At the r²SCAN level, MoGa3O6 [Ia-3] shows a bulk modulus of 212 GPa. At the r²SCAN level, Ga2RuO6 [P42/mnm] shows a formation energy of -1.49 eV/atom. At the r²SCAN+U level, FeAgRbF6 [Pnma] shows a formation energy of -2.33 eV/atom. According to HSE06, Zr3HfTh2Se6S6 [P-1] has a calculated band gap of 1.18 eV. At the r²SCAN+U level, Cr3Nb2WO12 [I41md] shows a shear modulus of 110 GPa and a Young's modulus of 285 GPa. According to r²SCAN+rVV10, the (012) surface of CsIBr2 [Pnma] has a surface energy of 0.22 J/m2. At the r²SCAN level, Fe3MnB2 [Pmmn] shows a formation energy of -0.26 eV/atom. At the r²SCAN+U+rVV10 level, Cu3Si4O10(OH)2·H2O [P1] shows a shear modulus of 33 GPa and a Young's modulus of 85 GPa. At the r²SCAN+U level, manganese monoxide (MnO) [P6_3/mmc] shows a density of 4.64 g/cm³ and an energy above competing phases of 16 meV/atom. As measured, MnO (Fm-3m) has a density of 5.39 g/cm³ (single crystal, 298 K). At the r²SCAN level, Cr5C2Se [Cmmm] (remark: the magnetic order is undecided) shows a net magnetic moment of 0.84 μB/atom. According to r²SCAN, CaSr4Si2 [Pmc2_1] (remark: the magnetic order is undecided) has a largest atomic moment of 0.15 μB, a magnetisation of 0.02 T and a size of the spin polarisation at Fermi level of 48 %. At the r²SCAN+U level, V2B2O5 [P-1] shows a net magnetic moment of 0.00 μB/atom. At the r²SCAN+U level, CuPO4 [Pnma] shows a net magnetic moment of 0.00 μB/atom. At the r²SCAN level, Zn3Ni [Pm-3m] shows a bulk modulus of 135 GPa. According to r²SCAN+DMFT at 600 K with a fixed double counting, VPdGe [Pnma] (double counting: fixed, bands: r2scan, kelvin: 600) has a magnetic ions' share of the states at the poorer edge of the gap by DMFT, taken as 0 if there is no gap or a wide band sets it of 0.00 %. According to r²SCAN+rVV10, CuFeAsI [P4/nmm] has a volume of 22.9 Å³/atom.